We ran HSE06 on Pt3BBi in C2/m and found that its theoretical band gap is 0.00 eV. When ordered AuAlSe$_{0.5}$S$_{1.5}$ in C2 is calculated with HSE06, the theoretical min. direct gap is 3.15 eV, the theoretical E$_{gap}$ with SO coupling is 2.57 eV and the theoretical smallest direct gap including spin–orbit coupling (SOC) is 3.02 eV. We ran r2SCAN on Ba2AlGe in P21/m and found that its average atomic basin volume of barium from Bader analysis is 33.1 Å^3, its average atomic basin volume of aluminum from Bader analysis is 32.5 Å^3 and its average atomic basin volume of germanium from Bader analysis is 42.7 Å^3. When AlSr$_2$SbTe$_5$ in Cmc2$_1$ is calculated with r2SCAN+rVV10, the Pugh ratio (K/G) is 2.05, the speed of sound (longitudinal) is 3.34 km/s, the transverse sound velocity is 1.82 km/s, the average sound speed v$_{avg}$ is 2.03 km/s, the T$_{Debye}$ is 188 K and the minimum lattice contribution to the thermal conductivity is 0.38 W/m-K. When Bi$_2$Ni$_4$ZrHf$_2$Sb$_2$ in I$\bar{4}$2m is calculated with r2SCAN shifted to the HSE06 gap, the n$_{⊥c}$ (λ = 589 nm) is 5.10 and the n (E ∥ c, λ = 589 nm) is 4.90. We ran r2SCAN+U on Pu$_2$ZnBa$_3$O$_9$ in P$\bar{3}$m1 and found that its formation enthalpy is -2.97 eV atom⁻¹. When La3Ag3Au in Imm2 is calculated with r2SCAN, the formation enthalpy is -0.41 eV atom⁻¹. We ran r2SCAN+rVV10 on SnHBr$_3$ in P2$_1$/c and found that its theoretical min. direct gap is 3.11 eV and its theoretical E$_{gap}$ with SO coupling is 2.99 eV. We ran r2SCAN+rVV10 on NbS4I in C2/c and found that its density of states at the Fermi level with spin-orbit coupling is 0.07 per eV per atom. When ZnRb$_2$Ge$_2$O$_6$ in C222$_1$ is calculated with HSE06, the theoretical band gap is 4.80 eV. We ran r2SCAN+rVV10 on MgCa$_2$Cl$_6$ in C2/m and found that its Cl 3p electron count per atom (filled states) is 5.7 and its barycentre of the filled part of the Cl 3p band referenced to the valence band edge E$_v$ is -1.35 eV. We ran r2SCAN on PdRh$_2$CoLa$_8$ in P2/m and found that its La 5d projected DOS at the Fermi level (states/eV per La atom) is 0.96, its La 4f projected DOS at the Fermi level (states/eV per La atom) is 0.087, its Co 3d projected DOS at the Fermi level (states/eV per Co atom) is 0.35, its Rh 4d projected DOS at the Fermi level (states/eV per Rh atom) is 0.14 and its Pd 4d projected DOS at the Fermi level (states/eV per Pd atom) is 0.088. When MgUI6 in C2/c is calculated with r2SCAN+rVV10, the average volume per atom is 40.6 Å³ per atom. We ran r2SCAN+rVV10 on C$_{30}$H$_{32}$N$_6$NiO$_4$P$_2$S$_4$ in P$\bar{1}$ and found that its n-type DOS effective mass is 13 m0, its effective DOS N$_c$ (T = 300 K) is 1.2e+21 per cm³, its separation between the lowest conduction band and the next one of the same spin is 0.50 eV, its exchange splitting between the conduction band minima of the two spin channels is 0.00 eV, its effective mass of holes is 13 m0 and its hole density-of-states effective mass is 5.0 m0. When Ag4Au4Al in I4/mmm is calculated with r2SCAN, the density of states at the Fermi level with spin-orbit coupling is 0.28 per eV per atom. We ran r2SCAN+U on NpGa$_2$TlBr$_6$ in P2$_1$/c and found that its Np magnetic moment is 3.78 μB.